{"formula": "NiSi", "sg": "Pnma, no. 62", "case": "off-center O on the Si site", "xc": "r2SCAN meta-GGA", "remark": "not checked against measurements", "formation energy relative to that of O's most stable site (extreme Si-rich limit, where a native defect costs no energy) [eV]": 3.60, "formation energy relative to that of O's most stable site (chemical potentials midway between their two extremes) [eV]": 1.49}
{"formula": "Ru2Al3", "sg": "I4/mmm", "case": "interstitial O next to a vacancy of Al, vacancy on the 2a Al site", "xc": "RPBE", "remark": "not checked against measurements; a lower pair with a displaced host atom isn't counted; only metastable, as the same atoms are lower as a pair", "formation energy relative to that of O's most stable site (extreme Ru-rich limit, where a native defect costs no energy) [eV]": 1.84, "formation energy relative to that of O's most stable site (extreme Al-rich limit, where a native defect costs no energy) [eV]": 4.79, "formation energy relative to that of O's most stable site (chemical potentials midway between their two extremes) [eV]": 3.06}
{"formula": "Cu3Al", "sg": "Pmmn", "case": "interstitial O next to a vacancy of Cu, vacancy on the 2b Cu site, with the a axis shorter than b", "xc": "GGA-PBEsol", "remark": "not checked against measurements; a lower pair with a displaced host atom isn't counted", "formation energy relative to that of O's most stable site (extreme Cu-rich limit, where a native defect costs no energy) [eV]": 0.14, "formation energy relative to that of O's most stable site (extreme Al-rich limit, where a native defect costs no energy) [eV]": 0.00, "formation energy relative to that of O's most stable site (chemical potentials midway between their two extremes) [eV]": 0.04}